According to r²SCAN with semicore states, an O atom (bonded to 1 In, 2 Ga and 1 Zn at 1.88 to 2.28 Å) in amorphous InGaZnO4 (cooled at 270 K/ps) (defect-free, quenched sample 6) (remark: such values missed their lab check; a learned potential made the glass) has an oxygen-17 quadrupolar coupling C_Q of 3.45 MHz.